Computed values

a-SiO$_{2}$ slab with 4.1 surface OH per nm², reaction O-H* + RuCp2 → O-Ru(C5H5)* + CpH (RuCp2 = bis(cyclopentadienyl)ruthenium) at a full inhibitor layer of (dimethylamino)trimethylsilane (bound by SiMe3(NMe2) + H* → SiC3H9* + C2H7N; 2.8 per nm²), lateral cell area: 1.45 nm² / optB88-vdW//r2SCAN+rVV10 (remark: not checked against measurements; one patch of a glass that a learned potential made; the slab has a lower form) / apparent barrier (transition state vs. separated reactants): 3.07 eV / activation energy from the adsorbed state: 3.79 eV / change in transition-state energy due to the inhibitor (inhibited − uninhibited, most favorable site on each): 2.82 eV / reaction energy to the adsorbed products, relative to the separated reactants: 2.20 eV / reaction energy to the fully separated products, referenced to the separated reactants: 1.99 eV
a-Al$_{2}$O$_{3}$ slab with 7.2 surface OH per nm², reaction O-H* + MoOCl4 → O-MoOCl3* + HCl at a full inhibitor layer of acetylacetone (enol) (bound by Hacac + OH* → C5H7O2* + H2O; 3.6 per nm²), lateral cell area: 1.11 nm² / HSE06-D3(BJ)//r2SCAN+rVV10 (remark: not checked against measurements; from a constrained structure, not a true saddle; one patch of a glass that a learned potential made; the slab has a lower form) / apparent barrier (transition state vs. separated reactants): 1.13 eV / change in transition-state energy due to the inhibitor (inhibited − uninhibited, most favorable site on each): 2.51 eV
clean Ru(0001) surface, reaction [C6H5N]H* + RuCp2 → [C6H5N]Ru(C5H5)* + CpH (RuCp2 = bis(cyclopentadienyl)ruthenium) at a full inhibitor layer of aniline (bound by aniline → C6H6N* + ½ H2; 1.9 per nm²), lateral cell area: 1.57 nm² / optB88-vdW//r2SCAN+rVV10 (remark: not checked against measurements) / apparent barrier (transition state vs. separated reactants): 1.57 eV / activation energy from the adsorbed state: 2.54 eV / reaction energy to the adsorbed products, relative to the separated reactants: 0.77 eV / reaction energy to the fully separated products, referenced to the separated reactants: -0.18 eV
bare TiN(100), reaction Ru(C6H6)(chd) → Ru(chd)* + C6H6* (Ru(C6H6)(chd) = (benzene)(1,3-cyclohexadiene)ruthenium) at a full inhibitor layer of butanethiol (bound by BuSH → C4H9S* + ½ H2; 5.6 per nm²), less one molecule per cell,, 1.78 nm² cell / r2SCAN+rVV10 (remark: not checked against measurements; from a constrained structure, not a true saddle; its electronic state is in doubt; the inhibitors move aside, over an unknown barrier; the reference layer relaxed to a lower form) / apparent barrier (transition state vs. separated reactants): 3.71 eV / activation energy from the adsorbed state: 4.33 eV / change in transition-state energy due to the inhibitor (inhibited − uninhibited, most favorable site on each): 4.68 eV
bare W(110), reaction Hf(NMe2)4 → C8H23HfN4* + H* (by C-H scission; Hf(NMe2)4 = tetrakis(dimethylamido)hafnium) at a full inhibitor layer of 1-hexyne (bound by BuCCH → C6H9* + ½ H2; 5.4 per nm²), less one molecule per cell,, 1.48 nm² cell / rev-vdW-DF2//r2SCAN+rVV10 (remark: not checked against measurements) / apparent barrier (transition state vs. separated reactants): 1.36 eV / activation energy from the adsorbed state: 1.83 eV / change in transition-state energy due to the inhibitor (inhibited − uninhibited, most favorable site on each): 4.40 eV
amorphous Si$_{3}$N$_{4}$, surface groups: 4.3 NH$_{2}$/nm² + 4.3 NH/nm², reaction Ru(tmm)(CO)3 → Ru(tmm)(CO)2* + CO (Ru(tmm)(CO)3 = tricarbonyl(trimethylenemethane)ruthenium) at a full inhibitor layer of benzenethiol (bound by PhSH + NH2* → C6H5S* + NH3; 3.4 per nm²), less one molecule per cell,, lateral cell area: 1.16 nm² / r2SCAN+rVV10 (remark: not checked against measurements; an unconfirmed saddle; its edge-sharing tetrahedra may be unusually reactive; one patch of a glass that a learned potential made; the slab has a lower form) / apparent barrier (transition state vs. separated reactants): 1.67 eV / activation energy from the adsorbed state: 2.19 eV / change in transition-state energy due to the inhibitor (inhibited − uninhibited, most favorable site on each): 0.75 eV